Simulation summary

[r2SCAN meta-GGA] La₂AlO₄ [I4/mmm, #139]: density = 6.85 g/cm³, energy above competing phases = 105 meV/atom, cohesive energy = 6.65 eV/atom, states at Fermi level = 0.27 per eV per atom
[r2SCAN meta-GGA] Ni₂SeS [R3m, #160]: shear modulus = 57 GPa, Young's modulus = 136 GPa
[r2SCAN meta-GGA] CuInSnS₄(011) surface [Imma, #74] (remark: may be polar): surface energy = 0.57 J/m2
[r2SCAN meta-GGA] CoFe₅N₆ [C2, #5]: formation energy = -0.08 eV/atom
[r2SCAN meta-GGA] Cd₄Te₃Se(102) surface [I4̄2m, #121]: surface energy = 0.29 J/m2
[r2SCAN meta-GGA] Mn₂Co₈Ir₁₀B [P6̄m2, #187]: density = 15.27 g/cm³, energy above competing phases = 119 meV/atom, cohesive energy = 5.81 eV/atom, states at Fermi level = 0.62 per eV per atom
[r2SCAN meta-GGA] Na₄Hf₃Ti₉N₁₆ [P1, #1]: density = 6.11 g/cm³, energy above competing phases = 43 meV/atom, cohesive energy = 6.06 eV/atom, states at Fermi level = 0.24 per eV per atom
[r2SCAN meta-GGA] Sm₅Pt₂In [I4/mcm, #140]: volume = 27.3 Å³/atom